r²SCAN+rVV10 gives the band of the P-H stretch of PH bonded to Ga, In and P (one mode per cell) at the reacting site before the step PH3(g) + H* → PH2* + H2(g) (at a surface P atom; with one H on each dimer) on H-covered In0.5Ga0.5P(001)-2×2 (1.3 nm² surface cell) a d_avg of the bonds involved in the stretching mode of 1.414 Å and a Cartesian IFC between the bonded atoms in the bond direction of 20.3 eV/Å². r²SCAN+rVV10 predicts that the band of the O-H stretch of OH bonded to two Al (the higher in wavenumber of 2 such; 3 modes per cell) at the reacting site before the step O-H* + SiMe3Cl → O-SiMe3* + HCl on (0001)-oriented α-Al2O3 with a hydroxylated surface (15.3 bridging OH sites/nm²) (1.4 nm² surface cell) has a d_avg of the bonds involved in the stretching mode of 0.957 Å and a Cartesian IFC between the bonded atoms in the bond direction of 51.1 eV/Å².